{"formula": "3C-SiC", "sg": "F-43m", "case": "applied [110]–[001] shear of +2.25%", "xc": "r2SCAN", "static dielectric constant": 9.8, "observed": "unstrained SiC (3C, F-43m): static permittivity = 9.7 (300 K)"}
{"formula": "monoclinic Ag1 Al1 Au3", "sg": "Cm", "xc": "EAM (force field)", "remark": "doubtful: it relaxed to a cell whose proportions differ from the given one's by over 8%", "transverse speed of sound in a polycrystal [km/s]": 1.420, "elastic Debye temperature [K]": 186.7}
{"formula": "tetragonal Cd1 Pt5", "sg": "P4/mmm", "xc": "HSE12", "calculated band gap [eV]": 0.00}
{"formula": "CdZn2SeTe2", "sg": "P2", "case": "-1.2% uniaxial strain along [010]", "xc": "PBEsol", "remark": "without LO-TO splitting", "highest zone-center phonon [cm-1]": 207}
{"formula": "tetragonal Al1 Nb1 W1", "sg": "I4mm", "xc": "PBEsol+DMFT", "largest lasting moment of a d shell in the paramagnet [μB]": 0.047, "largest instantaneous moment of a d shell [μB]": 1.711, "mass enhancement of the quasiparticles": 1.047}
{"formula": "tetragonal As3 Cs2 Mg4 Na2 Sb1", "sg": "I4mm", "case": "biaxially strained by -2.4% in the (001) plane", "xc": "r2SCAN", "static dielectric constant": 11.2}
{"formula": "LaRu2Al2B", "sg": "P4/mmm", "xc": "r2SCAN", "calculated band gap [eV]": 0.00}
{"formula": "tetragonal Ru3 Ti4 W1", "sg": "P4/mmm", "case": "in the unit cell of Ti₄WCo₃", "xc": "HSE06", "lowest optical phonon at the zone centre (negative if imaginary) [cm⁻¹]": 87.27}
{"formula": "Cd2HgZnS4", "sg": "R3m", "case": "+2% uniaxial strain along [1-100]", "xc": "Stillinger-Weber (force field)", "energy relative to the unstrained cell [meV/atom]": 2.843, "uniaxial stress, positive in tension [GPa]": 1.947}
{"formula": "trigonal Li2 Nb2 S1 Se3", "sg": "P3m1", "xc": "PBEsol", "formation energy [eV/atom]": -1.20}
{"formula": "orthorhombic In1 Ir2 Zr1", "sg": "Pmmm", "xc": "LDA (VWN)", "density of states within about 0.2 eV of the Fermi level [states/eV per atom]": 0.296, "mean Fermi velocity [10⁵ m/s]": 6.481}
{"formula": "monoclinic Hf2 Pt1 S1 Se3 Te2", "sg": "Cm", "xc": "rVV10", "formation energy [eV/atom]": -0.82}